Simulation summary

We ran rev-vdW-DF2 on the reaction Ru(dmbd)(CO)3* → Ru(dmbd)(CO)2* + CO* on Ru(0001) (dmbd: 2,3-dimethylbutadiene) and found that its Ru-C distance in the transition state (breaking bond) is 2.49 Å, its magnitude of the transition state's imaginary frequency (rigid slab) is 70 cm-1, its net Bader charge on the adsorbate in the transition state is -1.17 e and its zero-point correction to the forward barrier is 0.03 eV.